Simulation summary

Task: estimate the rev-vdW-DF2 result for NH2NH adsorbed on Ir(111) precovered with 1.2 (MeCp) per nm² (1.61 nm² cell).
Answer: shortest N–Ir bond length between adsorbate and surface 2.10 Å, N–H bond length in the adsorbate 1.03 Å and N–N bond length in the adsorbate 1.45 Å